When the H2 adsorbate on the IrAl(110) slab with mixed Al–Ir termination and a pre-existing adlayer of 8.8 CH3 units per nm² (slab area 1.02 × 10⁻¹⁴ cm² per cell) is calculated with rev-vdW-DF2 (remark: this method missed its lab check on clean surfaces), the binding energy to the surface (negative if bound) is -0.06 eV. When Al(CH3CH(CH2)CH3)3 adsorbed on Al-terminated RuAl(100) precovered with 1.9 CH3CH(CH2)CH3 per nm² (slab area 1.61 × 10⁻¹⁴ cm² per cell) is calculated with r²SCAN+rVV10//rev-vdW-DF2 (remark: the same calculation in rev-vdW-DF2 missed its lab check on clean surfaces), the binding energy to the surface (negative if bound) is -1.88 eV and the adsorption energy difference from the bare surface (positive if weaker) is -0.05 eV. We ran optB88-vdW//rev-vdW-DF2 on the AlH(CH3)2 adsorbate on the CoAl(110) slab with mixed Al–Co termination and a pre-existing adlayer of 6.6 CO units per nm² (slab area 0.91 × 10⁻¹⁴ cm² per cell) (remark: the same calculation in rev-vdW-DF2 missed its lab check on clean surfaces) and found that its binding energy to the surface (negative if bound) is -1.96 eV. When Mo(CH2CHCHCH2)3 adsorbed on Mo(110) precovered with 9.1 O per nm² (1.75 nm² cell) is calculated with r²SCAN+rVV10//rev-vdW-DF2 (remark: the same calculation in rev-vdW-DF2 missed its lab check on clean surfaces), the binding energy to the surface (negative if bound) is -3.14 eV. We ran RPBE-D3//r²SCAN+rVV10 on SiH(NMe2)3 adsorbed on GaN(0001), with NH2 on three in four of the top Ga atoms and NH3 on the rest (not dissociated, surface concentration 0.95E14 cm-2) (remark: not checked against measurements; the slab has an unscreened polarization field) and found that its ΔE_ads (negative means binding) is -0.60 eV. We ran rev-vdW-DF2 on H2O(ads) on O-precovered Ir(211) with an O areal density of 9.1 × 10^14 cm⁻² (slab area 1.09 × 10⁻¹⁴ cm² per cell) (remark: this method missed its lab check on clean surfaces; the layer has a lower arrangement that the search missed; the search may have missed a lower arrangement of the layer) and found that its binding energy to the surface (negative if bound) is -1.00 eV and its adsorption energy difference from the bare surface (positive if weaker) is -0.27 eV. We ran optB88-vdW//rev-vdW-DF2 on atomic I adsorbed on Al-terminated Al3Ti(110) precovered with 5.7 Al(CH3) per nm² (1.4 nm² cell) (remark: the same calculation in rev-vdW-DF2 missed its lab check on clean surfaces; the layer has a lower arrangement that the search missed; the search may have missed a lower arrangement of the layer) and found that its binding energy to the surface (negative if bound) is -2.85 eV and its adsorption energy difference from the bare surface (positive if weaker) is -0.13 eV. When H2O* on CsCl-structured RuSi(110), Ru/Si-terminated, precovered with 14.4 Si nm⁻² (slab area 0.97 × 10⁻¹⁴ cm² per cell) is calculated with optB88-vdW//rev-vdW-DF2 (remark: the same calculation in rev-vdW-DF2 missed its lab check on clean surfaces), the binding energy to the surface (negative if bound) is -0.23 eV. We ran RPBE//rev-vdW-DF2 on AlCl3/Al-terminated Al3Ta(110) with an I precoverage of 5.7 nm⁻² (slab area 1.4 × 10⁻¹⁴ cm² per cell) (remark: the same calculation in rev-vdW-DF2 missed its lab check on clean surfaces) and found that its binding energy to the surface (negative if bound) is -0.15 eV. When Al(CH3CH(CH2)CH3)3 adsorbed on Al-terminated θ-CuAl2(001) precovered with 1.6 Me-amd per nm² (1.83 nm² cell, Me-amd: N,N'-dimethylacetamidinate) is calculated with r²SCAN+rVV10//rev-vdW-DF2 (remark: the same calculation in rev-vdW-DF2 missed its lab check on clean surfaces), the binding energy to the surface (negative if bound) is -1.38 eV. We ran r²SCAN+rVV10//rev-vdW-DF2 on H2 adsorbed on Si-terminated TaSi2(10-12) precovered with 9.2 Cl per nm² (1.53 nm² cell) (remark: the same calculation in rev-vdW-DF2 missed its lab check on clean surfaces; the surface itself rearranges; the layer rearranges into a lower form than its reference; may include a further rebuilding of the surface; the layer is metastable) and found that its binding energy to the surface (negative if bound) is -0.05 eV and its adsorption energy difference from the bare surface (positive if weaker) is 0.00 eV. We ran optB88-vdW//rev-vdW-DF2 on AlCl3 adsorbed on Al-terminated γ-TiAl(110) precovered with 4.4 N(CH3)2 per nm² (slab area 1.37 × 10⁻¹⁴ cm² per cell) (remark: the same calculation in rev-vdW-DF2 missed its lab check on clean surfaces; the surface itself rearranges; the layer rearranges into a higher form than its reference, and a lower one may exist) and found that its binding energy to the surface (negative if bound) is -1.16 eV.